{"formula": "cubic perovskite YAlO3", "xc": "DFT-PBE", "lattice parameter along the a axis [Å]": 3.713, "density ρ [g/cm³]": 5.316, "average nearest-neighbour interatomic distance [Å]": 2.010, "measured": "YAlO3 (orthorhombic perovskite, Pnma): density = 5.35 g/cm³"}
{"formula": "trigonal Se", "sg": "P3_121", "xc": "DFT-PBEsol", "average electron effective mass [mₑ]": 0.08}